At the r²SCAN ΔSCF level, an In atom (with a share of the trapped electrons; neighbours O at 2.17, 2.20, 2.25 and 2.27 Å; nearest metal In at 2.98 Å; 1.91 Å from the defect) at an O vacancy holding one H (charge -1; as H on metal; the missing O was bonded to 4 In; nearest metals In at 1.7 Å, In at 1.9 Å, In at 2.6 Å, In at 2.6 Å and In at 4.0 Å) in a-InGaZnO (In:Ga:Zn = 10:1:1) (remark: not checked against measurements; a learned potential made the glass; it may ionize in a larger cell; metals trap two of the electrons, and in HSE06 such forms are almost never as stable as charge +1; without the cell's charged background, about 0.2 eV higher per unit of positive charge) shows a XPS chemical shift ΔE_b of the In 3d level relative to its mean in the defect-free film of -0.13 eV.
According to r²SCAN ΔSCF, an In atom (with a share of the trapped electrons; neighbours O at 2.12, 2.13 and 2.14 Å; nearest metal In at 2.88 Å; 1.76 Å from the defect) at an O vacancy (charge 0; the missing O was bonded to 3 In; nearest metals In at 1.8 Å, In at 2.0 Å, In at 2.6 Å, In at 3.5 Å and In at 3.8 Å) in am-In₂O₃ (remark: not checked against measurements; a learned potential made the glass; the structure isn't a minimum in HSE06) has a XPS chemical shift ΔE_b of the In 3d level relative to its mean in the defect-free film of -0.17 eV.
According to PBEsol ΔSCF on HSE06 geometries, an In atom (bonded to 5 O at 2.03 to 2.50 Å; 2.4 Å from the defect's centre; 3.1 Å into the amorphous In2O3 from the interface) at an O vacancy (charge 0; 1.3 Å into the amorphous In2O3 from the interface) in a stack of all-amorphous HfO₂-on-In₂O₃ stack (remark: atoms' shifts narrowly missed their lab check; one small model of the interface) has a defect-induced shift in the In 3d binding energy of the same atom of 0.10 eV, an initial-state contribution to the In 3d core-level shift relative to the same atom without the defect of 0.42 eV and a final-state relaxation contribution to the In 3d BE shift vs. the same atom with no defect of -0.32 eV.
According to HSE06 ΔSCF on r²SCAN geometries, an In atom (with a share of the trapped electrons; neighbours O at 2.17, 2.29, 2.31 and 2.34 Å; nearest metal Ga at 2.60 Å; 3.25 Å from the defect) at interstitial H (charge -1; as a hydroxyl; nearest metals Ga at 2.4 Å, Ga at 2.5 Å, Ga at 2.6 Å, Ga at 2.6 Å and In at 2.8 Å) in amorphous oxide of In and Ga in the atomic ratio 1:2 (remark: not checked against measurements; a learned potential made the glass; metals trap two of the electrons, and in HSE06 such forms are almost never as stable as charge +1; includes a lasting rearrangement of the glass; without the cell's charged background, about 0.2 eV higher per unit of positive charge) has a XPS chemical shift ΔE_b of the In 3d level relative to its mean in the defect-free film of -0.28 eV.
According to HSE06 ΔSCF on r²SCAN geometries, an In atom (neighbours O at 2.12, 2.17, 2.20, 2.23 and 2.48 Å; H at 1.83 Å; nearest metal In at 3.23 Å; 1.83 Å from the defect) at interstitial H (charge -1; as H on metal; nearest metals In at 1.8 Å, In at 2.0 Å, In at 3.0 Å, In at 3.4 Å and Ga at 3.5 Å) in amorphous oxide of In and Ga in the atomic ratio 2:1 (remark: not checked against measurements; a learned potential made the glass; usually not the lowest form at this charge; includes a lasting rearrangement of the glass; without the cell's charged background, about 0.2 eV higher per unit of positive charge) has a XPS chemical shift ΔE_b of the In 3d level relative to its mean in the defect-free film of 0.10 eV.
According to HSE06 ΔSCF on r²SCAN geometries, O on P's site next to O on P's site in zinc-blende InP (F-43m) (charge 0, atom: In with 2 O at 2.69 to 2.70 Å and 2 P at 2.74 Å, 2.7 Å from the defect) (remark: such values missed their lab check, which had only other elements; one k-point can split like atoms by about 0.3 eV) has an E_B(In 3d) − E_B(In 3d, perfect crystal) of -0.32 eV.
According to r²SCAN ΔSCF, a metal with a share of the trapped electrons at an O vacancy (charge 0) in a-InGaZnO (In:Ga:Zn = 5:1:6) (remark: not checked against measurements; a learned potential made the glass; some sites may ionize in a larger cell; some sites include a lasting rearrangement of the glass) has an In 3d chemical shift with respect to the average In 3d binding energy in the defect-free film, highest of 26 sites where that atom is indium of 0.16 eV, a site-to-site variation (1σ) in the In 3d core-level shift across the 26 sites where the atom in question is In of 0.26 eV, a mean shift in In 3d core-electron binding energy (ΔCEBE) across the 14 sites whose first coordination shell is 3 O, measured from the In average in the defect-free film of -0.32 eV, a mean shift in In 3d core-electron binding energy (ΔCEBE) across the 9 sites whose first coordination shell is 4 O, measured from the In average in the defect-free film of -0.31 eV, a mean shift in In 3d core-electron binding energy (ΔCEBE) across the 3 sites whose first coordination shell is 5 O, measured from the In average in the defect-free film of -0.16 eV and a Zn 2p ⟨ΔE_b⟩ over 9 Zn sites (zero at the mean Zn binding energy of the film without defects) of 0.08 eV.
At the r²SCAN ΔSCF level, an In atom (neighbours O at 2.07, 2.08, 2.09 and 2.13 Å; nearest metal Zn at 3.22 Å; 2.43 Å from the defect) at an O vacancy (charge +2; the missing O was bonded to 3 In; nearest metals In at 2.4 Å, In at 2.5 Å, Zn at 2.8 Å, In at 3.2 Å and In at 3.4 Å) in amorphous oxide of In and Zn in the atomic ratio 2:1 (remark: not checked against measurements; a learned potential made the glass; without the cell's charged background, about 0.2 eV higher per unit of positive charge) shows a XPS chemical shift ΔE_b of the In 3d level relative to its mean in the defect-free film of 0.43 eV.
According to r²SCAN ΔSCF, a metal with a share of the trapped electrons at interstitial H (charge -1; with two electrons trapped on metals) in a-InGaZnO (In:Ga:Zn = 1:2:1) (remark: not checked against measurements; a learned potential made the glass; without the cell's charged background, about 0.2 eV higher per unit of positive charge; some sites may ionize in a larger cell; most sites include a lasting rearrangement of the glass; most sites are probably less stable than at charge +1) has a mean shift in In 3d core-electron binding energy (ΔCEBE) across the 9 sites whose first coordination shell is 3 O, measured from the In average in the defect-free film of -0.33 eV, a mean shift in In 3d core-electron binding energy (ΔCEBE) across the 13 sites whose first coordination shell is 4 O, measured from the In average in the defect-free film of -0.44 eV and a mean shift in In 3d core-electron binding energy (ΔCEBE) across the 4 sites whose first coordination shell is 5 O, measured from the In average in the defect-free film of -0.39 eV.
At the LAK ΔSCF on r²SCAN geometries level, an In atom (with a share of the trapped electrons; neighbours O at 2.08, 2.21, 2.22 and 2.32 Å; nearest metal Zn at 2.71 Å; 2.45 Å from the defect) at an O vacancy holding one H (charge -1; as H on metal; the missing O was bonded to 2 In and 1 Ga; nearest metals Ga at 2.0 Å, In at 2.4 Å, In at 2.4 Å, Zn at 3.1 Å and Ga at 3.1 Å) in a-InGaZnO (In:Ga:Zn = 2:1:3) (remark: not checked against measurements; a learned potential made the glass; it may ionize in a larger cell; metals trap two of the electrons, and in HSE06 such forms are almost never as stable as charge +1; includes a lasting rearrangement of the glass; without the cell's charged background, about 0.2 eV higher per unit of positive charge) shows a XPS chemical shift ΔE_b of the In 3d level relative to its mean in the defect-free film of -0.33 eV.
According to HSE06 ΔSCF on r²SCAN geometries, an In atom (with a share of the trapped electrons; neighbours O at 2.08, 2.11, 2.45 and 2.55 Å; nearest metal Zn at 2.55 Å; 1.84 Å from the defect) at an O vacancy (charge 0; the missing O was bonded to 1 In and 2 Zn; nearest metals Zn at 1.7 Å, In at 1.8 Å, Zn at 2.3 Å, Zn at 3.4 Å and Zn at 3.5 Å) in amorphous In-Zn oxide (In:Zn = 1:1) (remark: not checked against measurements; a learned potential made the glass; the structure isn't a minimum in HSE06) has a XPS chemical shift ΔE_b of the In 3d level relative to its mean in the defect-free film of -0.64 eV.
According to PBEsol ΔSCF on HSE06 geometries, an In atom (bonded to 3 O at 2.03 to 2.18 Å and 1 In at 2.75 Å; 2.9 Å from the defect's centre; 1.1 Å into the amorphous InGaZnO4 from the interface) at an O vacancy with added H (charge +1; 1.3 Å into the amorphous SiO2 from the interface) in a stack of all-amorphous SiO₂-on-InGaZnO₄ stack (remark: atoms' shifts narrowly missed their lab check; one small model of the interface; includes a wider rearrangement of the stack; atoms move off their sites; the passivant doesn't stay bonded at the defect; a lower structure may be missing) has a defect-induced shift in the In 3d binding energy of the same atom of -0.18 eV, an initial-state contribution to the In 3d core-level shift relative to the same atom without the defect of 0.25 eV and a final-state relaxation contribution to the In 3d BE shift vs. the same atom with no defect of -0.43 eV.
According to LAK ΔSCF on r²SCAN geometries, an In atom (with a share of the trapped electrons; neighbours O at 2.18, 2.19, 2.22, 2.31 and 2.49 Å; nearest metal Ga at 2.79 Å; 4.82 Å from the defect) at an O vacancy holding one H (charge -1; as H on metal; the missing O was bonded to 1 In and 2 Ga; nearest metals Ga at 1.7 Å, In at 2.0 Å, Ga at 3.0 Å, Ga at 3.5 Å and Ga at 3.5 Å) in amorphous oxide of In and Ga in the atomic ratio 1:1 (remark: not checked against measurements; a learned potential made the glass; it may ionize in a larger cell; metals trap two of the electrons, and in HSE06 such forms are almost never as stable as charge +1; includes a lasting rearrangement of the glass; without the cell's charged background, about 0.2 eV higher per unit of positive charge) has a XPS chemical shift ΔE_b of the In 3d level relative to its mean in the defect-free film of -0.58 eV.
According to r²SCAN ΔSCF, an In atom (neighbours O at 2.03, 2.15, 2.19 and 2.25 Å; H at 1.78 Å; nearest metal Zn at 3.00 Å; 1.78 Å from the defect) at an O vacancy holding two H (charge 0; as two H on metals; the missing O was bonded to 1 In, 1 Ga and 2 Zn; nearest metals Ga at 1.8 Å, Zn at 2.1 Å, In at 2.4 Å, Zn at 2.6 Å and Ga at 3.3 Å) in a-InGaZnO (In:Ga:Zn = 1:1:4) (remark: not checked against measurements; a learned potential made the glass) has a XPS chemical shift ΔE_b of the In 3d level relative to its mean in the defect-free film of 0.13 eV.
According to r²SCAN ΔSCF, an In atom (neighbours O at 2.01, 2.04, 2.05, 2.23 and 2.43 Å; nearest metal Ga at 3.28 Å; 2.23 Å from the defect) at an O vacancy (charge +2; the missing O was bonded to 3 In and 1 Ga; nearest metals In at 1.9 Å, In at 2.2 Å, Ga at 2.4 Å, In at 2.6 Å and In at 3.3 Å) in amorphous oxide of In and Ga in the atomic ratio 3:1 (remark: not checked against measurements; a learned potential made the glass; without the cell's charged background, about 0.2 eV higher per unit of positive charge) has a XPS chemical shift ΔE_b of the In 3d level relative to its mean in the defect-free film of 0.52 eV.
According to LAK ΔSCF on r²SCAN geometries, an In atom (neighbours O at 2.06, 2.19, 2.24 and 2.32 Å; H at 1.73 Å; nearest metal Zn at 2.94 Å; 1.73 Å from the defect) at an O vacancy with one H 4.3 Å away (charge +1; as H on metal; the missing O was bonded to 3 Ga and 1 Zn; the metals nearest to the vacant site are Ga at 2.1 Å, Zn at 2.2 Å, Ga at 2.4 Å, Ga at 2.5 Å and Ga at 3.1 Å) in amorphous InGaZnO4 of low density (5.53 g/cm³) (remark: not checked against measurements; a learned potential made the glass; the structure isn't a minimum in HSE06; without the cell's charged background, about 0.2 eV higher per unit of positive charge) has a XPS chemical shift ΔE_b of the In 3d level relative to its mean in the defect-free film of 0.21 eV.
According to HSE06 ΔSCF on r²SCAN geometries, an In atom (with a share of the trapped electrons; neighbours O at 2.06, 2.14 and 2.21 Å; nearest metal In at 2.94 Å; 1.52 Å from the defect) at an O vacancy with one H 2.8 Å away (charge -1; as H on metal; the missing O was bonded to 3 In; the metals nearest to the vacant site are In at 1.5 Å, In at 1.9 Å, In at 2.3 Å, In at 2.8 Å and In at 3.4 Å) in amorphous In-Zn oxide (In:Zn = 5:1) (remark: not checked against measurements; a learned potential made the glass; metals trap two of the electrons, and in HSE06 such forms are almost never as stable as charge +1; without the cell's charged background, about 0.2 eV higher per unit of positive charge) has a XPS chemical shift ΔE_b of the In 3d level relative to its mean in the defect-free film of 0.15 eV.
According to HSE06 ΔSCF on r²SCAN geometries, an In atom (neighbours O at 2.13, 2.13, 2.16, 2.20 and 2.31 Å; H at 2.02 Å; nearest metal Ga at 3.02 Å; 2.02 Å from the defect) at an O vacancy holding one H (charge -1; as H on metal; the missing O was bonded to 4 In; nearest metals In at 2.2 Å, In at 2.3 Å, In at 2.5 Å, In at 2.6 Å and Ga at 3.5 Å) in amorphous In-Ga-Zn oxide (In:Ga:Zn = 3:1:1) (remark: not checked against measurements; a learned potential made the glass; it may ionize in a larger cell; metals trap two of the electrons, and in HSE06 such forms are almost never as stable as charge +1; without the cell's charged background, about 0.2 eV higher per unit of positive charge) has a XPS chemical shift ΔE_b of the In 3d level relative to its mean in the defect-free film of 0.30 eV.
At the HSE06 ΔSCF on r²SCAN geometries level, an In atom (with a share of the trapped electrons; neighbours O at 2.04, 2.08, 2.18 and 2.24 Å; H at 2.27 Å; nearest metal In at 2.97 Å; 2.27 Å from the defect) at an O vacancy holding one H (charge -1; as H on metal; the missing O was bonded to 1 In, 2 Ga and 1 Zn; nearest metals Ga at 1.8 Å, Ga at 2.2 Å, In at 2.5 Å, Ga at 3.0 Å and Zn at 3.2 Å) in amorphous In-Ga-Zn oxide (In:Ga:Zn = 3:2:1) (remark: not checked against measurements; a learned potential made the glass; it may ionize in a larger cell; metals trap two of the electrons, and in HSE06 such forms are almost never as stable as charge +1; includes a lasting rearrangement of the glass; without the cell's charged background, about 0.2 eV higher per unit of positive charge) shows a XPS chemical shift ΔE_b of the In 3d level relative to its mean in the defect-free film of -0.14 eV.
At the r²SCAN ΔSCF on HSE06 geometries level, an added In atom (bonded to 5 O at 2.00 to 2.30 Å; 0.6 Å into the amorphous HfO2 from the interface) at In on Hf's site (charge -1; 0.6 Å into the amorphous HfO2 from the interface) in a stack of amorphous HfO2 on amorphous InGaZn4O7 (remark: atoms' shifts narrowly missed their lab check; one small model of the interface; includes this model's interface dipole) shows an In 3d binding energy shift relative to the average inside the defect-free amorphous InGaZn₄O₇ of -0.74 eV.
At the HSE06 ΔSCF on r²SCAN geometries level, an In atom (with a share of the trapped electrons; neighbours O at 2.16, 2.18, 2.23 and 2.28 Å; nearest metal Ga at 2.86 Å; 2.08 Å from the defect) at an O vacancy holding one H (charge -1; as H on metal; the missing O was bonded to 2 In, 1 Ga and 1 Zn; nearest metals Ga at 1.8 Å, In at 2.1 Å, In at 2.2 Å, Zn at 2.2 Å and In at 3.5 Å) in amorphous In-Ga-Zn oxide (In:Ga:Zn = 5:1:3) (remark: not checked against measurements; a learned potential made the glass; it may ionize in a larger cell; metals trap two of the electrons, and in HSE06 such forms are almost never as stable as charge +1; without the cell's charged background, about 0.2 eV higher per unit of positive charge) shows a XPS chemical shift ΔE_b of the In 3d level relative to its mean in the defect-free film of -0.64 eV.
According to HSE06 ΔSCF on r²SCAN geometries, an In atom (neighbours O at 2.12, 2.14, 2.14, 2.16, 2.22 and 2.43 Å; nearest metal Ga at 3.09 Å; 3.91 Å from the defect) at interstitial H (charge +1; as a hydroxyl; nearest metals Ga at 2.5 Å, Ga at 2.6 Å, In at 2.8 Å, Ga at 2.8 Å and Ga at 2.8 Å) in amorphous oxide of In and Ga in the atomic ratio 1:5 (remark: not checked against measurements; a learned potential made the glass; includes a lasting rearrangement of the glass; without the cell's charged background, about 0.2 eV higher per unit of positive charge) has a XPS chemical shift ΔE_b of the In 3d level relative to its mean in the defect-free film of -0.38 eV.
According to HSE06 ΔSCF, an In atom (bonded to 6 O at 2.06 to 2.43 Å; 2.4 Å from the defect's centre; 5.3 Å into the amorphous InGa3Zn2O8 from the other interface) at an O vacancy (charge +2; 6.5 Å into the amorphous InGa3Zn2O8 from the interface) in a stack of amorphous Al2O3 on amorphous InGa3Zn2O8 (remark: atoms' shifts narrowly missed their lab check; one small model of the interface; includes a wider rearrangement of the stack; atoms move off their sites) has a defect-induced shift in the In 3d binding energy of the same atom of 0.47 eV.
According to HSE06 ΔSCF on r²SCAN geometries, an In atom (with a share of the trapped electrons; neighbours O at 2.15, 2.16, 2.21, 2.34 and 2.35 Å; nearest metal In at 2.86 Å; 2.86 Å from the defect) at interstitial H (charge -1; as a hydroxyl; nearest metals Zn at 2.2 Å, Zn at 2.2 Å, Zn at 2.6 Å, In at 2.7 Å and In at 2.9 Å) in amorphous oxide of In and Zn in the atomic ratio 1:2 (remark: not checked against measurements; a learned potential made the glass; it may ionize in a larger cell; metals trap two of the electrons, and in HSE06 such forms are almost never as stable as charge +1; without the cell's charged background, about 0.2 eV higher per unit of positive charge) has a XPS chemical shift ΔE_b of the In 3d level relative to its mean in the defect-free film of -0.51 eV.